Simulation summary

## monoclinic ZrO2 (P21/c), F on O's site next to Ti on Zr's site, charge 0, spin 1/2, on the O site with 3 Zr at a mean 2.09 Å, about C1 symmetry, nucleus: O with 2 Zr at 2.05 to 2.06 Å and 1 Ti at 2.08 Å, 2.08 Å from the atom with the most spin
r2SCAN on HSE06 geometries results
remark: in a test radical the isotropic part was over 25% off the all-electron value
¹⁷O isotropic hyperfine coupling constant: 2.47 MHz
¹⁷O anisotropic HFCC A_aniso (A∥ = A_iso + 2A_aniso): -0.88 MHz

## m-hafnia, interstitial Rh atom (Rh_i), charge 0, spin 1/2, about C1 symmetry, nucleus: O with 3 Hf at 2.07 to 2.15 Å and 1 Rh at 2.30 Å, 2.3 Å from the atom with the most spin
PBEsol on HSE06 geometries results
remark: this charge is never the stable one
¹⁷O isotropic hyperfine coupling constant: -39.2 MHz
¹⁷O anisotropic HFCC A_aniso (A∥ = A_iso + 2A_aniso): -12.4 MHz
¹⁷O quadrupole coupling constant: -2.07 MHz
integrated spin magnetization in the atom's Voronoi volume: 0.082 electrons

## alpha-Al2O3 (R-3c), Os on Al's site, charge 0, spin 1/2, about C3 symmetry, nucleus: O with 4 Al at 1.84 to 1.99 Å, 4.39 Å from the atom with the most spin, mean of 3 alike
PBEsol on HSE06 geometries results
¹⁷O isotropic hyperfine coupling constant: -1.72 MHz
¹⁷O anisotropic HFCC A_aniso (A∥ = A_iso + 2A_aniso): -0.44 MHz
¹⁷O quadrupole coupling constant: 2.08 MHz
integrated spin magnetization in the atom's Voronoi volume: 0.002 electrons